DFT results

Formula	Space group	Case	Functional	Remark	Result
In2GaSb3	P3m1	-	r2SCAN meta-GGA	-	density of states within about 0.4 eV of the Fermi level 0.055 states/eV per atom
Hf2ZrTaSe8	P2/m	La substituting for Hf (site 2 of 2), 1 in 4	rev-vdW-DF2	-	density of states within about 0.4 eV of the Fermi level 0.346 states/eV per atom
AgW	Pm-3m	-	vdW-DF-cx	-	density of states within about 0.4 eV of the Fermi level 1.087 states/eV per atom; energy of mixing from W and Ag in the Im-3m structure 1162 meV/atom
TiTaC2	R-3m	W substituting for Ta, 1 in 8	DFT (PBEsol)	-	density of states within about 0.4 eV of the Fermi level 0.299 states/eV per atom
CeCu2SiGe	I4mm	Ni substitutional on Cu, dopant: Ni, 25%	DFT (PBE)	-	density of states within about 0.4 eV of the Fermi level 1.388 states/eV per atom
Si5C2Ge3	Cm	-	DFT (PBEsol)	-	density of states within about 0.4 eV of the Fermi level 0.190 states/eV per atom
ZrVSe4	Pc	-	AM05	-	density of states within about 0.4 eV of the Fermi level 0.376 states/eV per atom; spin polarisation near the Fermi level 74.16 %; largest spin moment on one atom 1.376 μB
C54 titanium digermanide	Fddd	neutral Ti monovacancy, supercell size: 36 atoms	r2SCAN meta-GGA	-	density of states within about 0.4 eV of the Fermi level 0.423 states/eV per atom
CuZr	Pm-3m	-	DFT (PBE)	-	density of states within about 0.4 eV of the Fermi level 1.113 states/eV per atom
Ni23B6	Fm-3m	neutral B vacancy, 29-atom cell	r2SCAN meta-GGA	doubtful	density of states within about 0.4 eV of the Fermi level 0.930 states/eV per atom; spin polarisation near the Fermi level -48.43 %; net spin moment of the cell 8.154 μB
NiIn3	C2/m	-	revTPSS	-	density of states within about 0.4 eV of the Fermi level 0.469 states/eV per atom
Zr2N	P42/mnm	-	DFT (PBEsol)	-	density of states within about 0.4 eV of the Fermi level 0.523 states/eV per atom
Pt2Ni5	R-3m	Fe substitutional on Ni (site 1 of 3), dopant: Fe, 20%	r2SCAN+rVV10	-	density of states within about 0.4 eV of the Fermi level 0.898 states/eV per atom; spin polarisation near the Fermi level -64.99 %; net spin moment of the cell 6.519 μB; largest spin moment on one atom 3.018 μB
Ti2VN3	I4/mmm	-	BLYP	-	density of states within about 0.4 eV of the Fermi level 0.579 states/eV per atom
Cu2Zn	I4/mmm	-	PBE+D3	-	density of states within about 0.4 eV of the Fermi level 0.280 states/eV per atom
GeSi3C3Sn	P3m1	neutral Si monovacancy (next to 4 C), supercell size: 32 atoms	DFT-LDA	-	density of states within about 0.4 eV of the Fermi level 0.163 states/eV per atom
P4Te3	R-3m	neutral P on the Te site (site 2 of 2), supercell size: 28 atoms	PBE+D3(BJ)	-	density of states within about 0.4 eV of the Fermi level 0.268 states/eV per atom
HfNi4AsP	Cmmm	-	DFT-LDA	-	density of states within about 0.4 eV of the Fermi level 0.685 states/eV per atom
Zr3C2	R-3c	N substitutional on C, dopant: N, 25%	vdW-DF-cx	-	density of states within about 0.4 eV of the Fermi level 0.633 states/eV per atom
TaWS3Te	P3m1	neutral Te monovacancy, supercell size: 24 atoms	DFT-LDA	-	density of states within about 0.4 eV of the Fermi level 0.438 states/eV per atom
SnGeSi	P3m1	As substituting for Ge (next to 1 Ge and 3 Sn), 1 in 8	PBE+D3(BJ)	doubtful	density of states within about 0.4 eV of the Fermi level 0.147 states/eV per atom
WMo2ReS8	Pmm2	In substituting for Mo (site 1 of 2), 1 in 4	PBE+D3(BJ)	doubtful	density of states within about 0.4 eV of the Fermi level 0.189 states/eV per atom
L12 PtAu3	Pm-3m	-	DFT (PBEsol)	doubtful	density of states within about 0.4 eV of the Fermi level 0.450 states/eV per atom
Zr4C3N	Pm-3m	neutral C vacancy, 32-atom cell	DFT (PBEsol)	-	density of states within about 0.4 eV of the Fermi level 0.234 states/eV per atom